We ran DFT-PBEsol on YScCu6 in P4/mmm (same cell size and shape as YScZn6) and found that its DOS within ~0.2 eV of E_F is 0.630 states/eV per atom. We ran DFT (r2SCAN) on WMoRu3Rh3 in Amm2 and found that its DOS within ~0.2 eV of E_F is 0.568 states/eV per atom. We ran PET-OMat-S+D3(BJ) (machine-learned potential) on ZnHg3Se4 in Cm and found that its Voigt–Reuss–Hill shear modulus is 13.95 GPa, its Hill Young's modulus E_H is 38.16 GPa, its maximum zone-centre vibrational frequency of the computational cell is 193.4 cm^-1, its excess enthalpy over a mechanical mixture of P63mc ZnSe and P63mc HgSe is 17.03 meV per atom, its Poisson's ratio (Hill) is 0.367 and its v_L (polycrystal) is 3.005 km/s. When La2AsS in P4/mmm is calculated with DFT (r2SCAN), the elastic Debye temperature θ_D is 305.5 K. We ran rev-vdW-DF2 on Y2ZrP3 in I4/mmm and found that its atomic volume is 20.8 Å³/atom. We ran DD-r2SCANH on MgCN2 in R-3m (+1% uniaxial strain along [0001]) and found that its theoretical minimum vertical band gap is 7.324 eV. When Nb2AuC in R-3m (+1% biaxial strain in the (10-10) plane) is calculated with MACE-MPA-0 (machine-learned potential), the atomic volume is 15.3 Å³/atom. When HgScAu2Si2 in P-6m2 (+4.5% (0001) biaxial strain, out-of-plane dimension fixed) is calculated with hybrid DFT (HSE06), the DOS within ~0.2 eV of E_F is 0.264 states/eV per atom, the strain energy per atom is 47.24 meV per atom and the mean biaxial stress (tension positive) is 7.324 GPa.